Simulation summary

PET-OMat-S (machine-learned potential) gives inverse spinel Mg2O4Sn (space group Imma) a volume per atom of 12 Å3/atom.